Simulation summary

ordered WTe1.75S0.25 (space group Pm) was studied in HSE06+D3(BJ), where its average volume per atom equals 22.8 Å3/atom.

Within DFT (r2SCAN), MgSc3Ir2 (space group P4/mmm) is found to have an average volume per atom of 19.4 Å3/atom.

Within DFT (LDA), Zr3SnO8 (space group I-42m) is found to have an average volume per atom of 11.0 Å3/atom.

beta-indium monoselenide (space group P6_3/mmc) was studied in rev-vdW-DF2, where its average volume per atom equals 30.1 Å3/atom.

ordered Zn0.25Hg0.75Te (space group Pmn2_1) was studied in DFT (r2SCAN), where its average volume per atom equals 33.7 Å3/atom.

Within r²SCAN+rVV10, Rh3Ni (space group Fmmm) is found to have an average volume per atom of 12.9 Å3/atom.

Within DFT (r2SCAN), Ag4Zn2Ga5 (space group C2/m) is found to have an average volume per atom of 16.7 Å3/atom.

Within vdW-DF-C09, HfSnSe4 (space group P-1) is found to have an average volume per atom of 25.3 Å3/atom.

LaZn2GaGe (space group Imm2) was studied in DFT (PBEsol), where its average volume per atom equals 19.1 Å3/atom.

Within PET-MAD-S 1.6 (machine-learned potential), Ca3Zn2Cd2 (space group Immm) is found to have an average volume per atom of 25.9 Å3/atom.

Ga5ScN6 (space group Pmm2) was studied in MACE-MPA-0 (machine-learned potential), where its average volume per atom equals 12.1 Å3/atom.

Within PET-OMat-S (machine-learned potential), Ru2PdNiSi4 (space group Pm) is found to have an average volume per atom of 13.6 Å3/atom.

Within r²SCAN+rVV10, NiPtO4 (space group P2/m) is found to have an average volume per atom of 10.6 Å3/atom.

CuSn2As3 (space group Cc) was studied in MACE-MPA-0 (machine-learned potential), where its average volume per atom equals 26.3 Å3/atom.

Lu2MoWN6 (space group R3) was studied in hybrid DFT (HSE06), where its average volume per atom equals 12.1 Å3/atom.

Within DFT (PBEsol), Sr2AuIn3 (space group Cm) is found to have an average volume per atom of 27.2 Å3/atom.

RbKTlFeO4 (space group I-4) was studied in hybrid DFT (HSE06) (remark: not the ground state), where its average volume per atom equals 18.5 Å3/atom.

Within DFT (PBEsol), Cu2PbTe3 (space group Cm) is found to have an average volume per atom of 28.9 Å3/atom.

Within DFT (PBEsol), Cs4BiSbO5 (space group Cm) is found to have an average volume per atom of 27.1 Å3/atom.

Within DFT (r2SCAN), barium magnesium disilicate (space group P-42_1m) is found to have an average volume per atom of 15.2 Å3/atom.

ScAgZn4 (space group P6_3mc) was studied in vdW-DF2, where its average volume per atom equals 17.0 Å3/atom.

LaPuBr6 (space group P-3) was studied in DFT (PBEsol), where its average volume per atom equals 29.2 Å3/atom.

Within rev-vdW-DF2, Po2Bi2S (space group R-3m) is found to have an average volume per atom of 32.9 Å3/atom.

AlBiO4 (space group Cmmm) was studied in hybrid DFT (HSE06), where its average volume per atom equals 11.1 Å3/atom.

Ti3RhCo4Ir4 (space group P2/m) was studied in r²SCAN+rVV10, where its average volume per atom equals 13.2 Å3/atom.

Within DFT (r2SCAN), ordered Cs0.5Rb1.5Cd2OSe2 (space group P1) is found to have an average volume per atom of 28.1 Å3/atom.

Within DFT (r2SCAN), Cu2Ga6As3PTe4 (space group Fmm2) is found to have an average volume per atom of 24.6 Å3/atom.

Within DFT (PBEsol), V4W3 (space group I4/mmm) is found to have an average volume per atom of 14.1 Å3/atom.

Within DFT (PBEsol), CaYRhGa (space group Amm2) is found to have an average volume per atom of 22.5 Å3/atom.

ScTiCo4Ga6 (space group Amm2) was studied in WC, where its average volume per atom equals 14.1 Å3/atom.

RbNa2TaSe4 (space group I-42m) was studied in DFT (r2SCAN), where its average volume per atom equals 31.9 Å3/atom.

Within DFT (PBEsol), ordered In0.4Al0.6N (space group C2) is found to have an average volume per atom of 12.2 Å3/atom.